* CHfN2Ti2 [P-3m1]: MS2 density of states within about 0.2 eV of the Fermi energy 0.325 states/eV per atom
* vanadium platinum telluride VPtTe4 [P2/m]: vdW-DF-cx density of states within about 0.2 eV of the Fermi energy 0.676 states/eV per atom, spin polarization ratio near the Fermi energy 51.16 %, maximum local spin moment 1.638 Bohr magnetons
* NaIn3 intermetallic [Pm-3m]: AM05 (remark: doubtful) density of states within about 0.2 eV of the Fermi energy 0.497 states/eV per atom, Fermi velocity averaged over the Fermi surface 10.19 10⁵ m/s
* nickel boride Ni2B [I4/mcm], lattice fixed to that of Fe2B: DFT-PBE density of states within about 0.2 eV of the Fermi energy 0.634 states/eV per atom
* NiCuAl2 intermetallic [P4/mmm]: DFT-PBEsol density of states within about 0.2 eV of the Fermi energy 0.226 states/eV per atom, Fermi velocity averaged over the Fermi surface 9.408 10⁵ m/s, shear modulus (VRH average) 68.19 GPa, VRH Young's modulus 178.2 GPa, C11 280.4 GPa, C12 46.15 GPa
* niobium molybdenum sulfide NbMoS4 [P-6m2], uniaxial strain ε = -0.5% along [1-100]: PBE+D3(BJ) density of states within about 0.2 eV of the Fermi energy 0.427 states/eV per atom
* CsCl-type MgPd [Pm-3m]: DFT-PBE density of states within about 0.2 eV of the Fermi energy 0.429 states/eV per atom, unscreened plasma energy averaged over polarisation directions 7.501 eV, ρ × λ (directional average) 8.224 10⁻¹⁶ Ω m²
* MnCoFe6 [Pmm2], at 8 GPa: DFT-PBEsol density of states within about 0.2 eV of the Fermi energy 1.151 states/eV per atom
* scandium thallium boride Sc3TlB [Pm-3m], under 6 GPa pressure: DFT-r2SCAN density of states within about 0.2 eV of the Fermi energy 0.819 states/eV per atom
* tantalum nitride TaN [P6_3/mmc]: DFT-PBEsol density of states within about 0.2 eV of the Fermi energy 0.253 states/eV per atom, Fermi velocity averaged over the Fermi surface 4.896 10⁵ m/s
* HfW intermetallic [P4/mmm]: DFT-PBEsol density of states within about 0.2 eV of the Fermi energy 1.002 states/eV per atom, Fermi velocity averaged over the Fermi surface 4.823 10⁵ m/s
* TiCuInAl [P4mm]: DFT-PBE density of states within about 0.2 eV of the Fermi energy 0.566 states/eV per atom, Fermi velocity averaged over the Fermi surface 3.264 10⁵ m/s
* yttrium indium zirconium nitride YInZr2N4 [Cmmm]: DFT-r2SCAN density of states within about 0.2 eV of the Fermi energy 0.225 states/eV per atom
* TiTaW2Mo4 intermetallic [P4/mmm], biaxially strained by +2.25% in the (001) plane: vdW-DF2 density of states within about 0.2 eV of the Fermi energy 0.668 states/eV per atom, E_strain 21.25 meV atom⁻¹, avg. in-plane stress (+ = tension) 8.422 GPa
* strontium nitride SrN2 [I4/mmm]: DFT-r2SCAN density of states within about 0.2 eV of the Fermi energy 0.502 states/eV per atom, Fermi velocity averaged over the Fermi surface 5.216 10⁵ m/s
* AlB2-type B2Sc, uniaxial strain ε = +2% along [11-20]: DFT-r2SCAN density of states within about 0.2 eV of the Fermi energy 0.279 states/eV per atom, Fermi velocity averaged over the Fermi surface 6.275 10⁵ m/s, E_strain 5.975 meV atom⁻¹, σ (uniaxial, tension positive) 9.431 GPa
* magnesium silicide MgSi [Cmcm]: DFT-r2SCAN density of states within about 0.2 eV of the Fermi energy 0.329 states/eV per atom, Fermi velocity averaged over the Fermi surface 7.409 10⁵ m/s
* hafnium niobium silicide HfNb3Si4 [Pm], uniaxial strain ε = -1.2% along [100]: DFT (LDA) density of states within about 0.2 eV of the Fermi energy 0.538 states/eV per atom
* lead germanide PbGe2 [P-3m1], lattice fixed to that of SnGe2: LAK density of states within about 0.2 eV of the Fermi energy 0.106 states/eV per atom
* NPbSbZr [P3m1]: DFT-PBEsol density of states within about 0.2 eV of the Fermi energy 0.447 states/eV per atom, Fermi velocity averaged over the Fermi surface 7.809 10⁵ m/s
* HgZn2Sn intermetallic [F-43m]: DFT-PBE (remark: doubtful: the k-mesh, or the interpolation on it, may be too coarse) density of states within about 0.2 eV of the Fermi energy 0.387 states/eV per atom
* platinum lead silicide Pt6PbSi2 [P-6]: DFT-PBEsol density of states within about 0.2 eV of the Fermi energy 0.191 states/eV per atom
* Hf3ZrN2 [Amm2], +2.4% uniaxial strain along [001], other dimensions held: DFT (LDA) density of states within about 0.2 eV of the Fermi energy 0.450 states/eV per atom
* MnCoPd3Pt3 intermetallic [Pmm2], [010]–[100] shear strain: +6.75%: DFT (LDA) density of states within about 0.2 eV of the Fermi energy 1.320 states/eV per atom, spin polarization ratio near the Fermi energy -38.29 %, maximum local spin moment 3.729 Bohr magnetons
* C2Ge2Si3Zr [P3m1]: DFT-PBE (remark: doubtful) density of states within about 0.2 eV of the Fermi energy 0.119 states/eV per atom
* platinum nickel silicide PtNi3Si4 [Pm]: DFT (LDA) density of states within about 0.2 eV of the Fermi energy 0.267 states/eV per atom
* ordered Hf0.5Ti0.5Si2 [Amm2], uniaxial ε_[100] = +1.5%, ε_⊥ = 0: LDA (VWN) density of states within about 0.2 eV of the Fermi energy 0.246 states/eV per atom
* HfSnSe10, sheet: DFT (LDA) density of states within about 0.2 eV of the Fermi energy 0.174 states/eV per atom
* Ti4HfCN4 [R3m], +2% uniaxial strain along [11-20], other dimensions held: DFT-PBE density of states within about 0.2 eV of the Fermi energy 0.396 states/eV per atom, E_strain 5.904 meV atom⁻¹, σ (uniaxial, tension positive) 9.326 GPa
* beryllium bismuth bromide Be2BiBr [P3m1]: LDA (VWN) density of states within about 0.2 eV of the Fermi energy 0.179 states/eV per atom
* MoSe2Te2Ti [P-6m2]: PBE+D3(BJ) density of states within about 0.2 eV of the Fermi energy 0.516 states/eV per atom
* BiIn2Sb [P4mm]: PBE+D3(BJ) (remark: doubtful) density of states within about 0.2 eV of the Fermi energy 0.327 states/eV per atom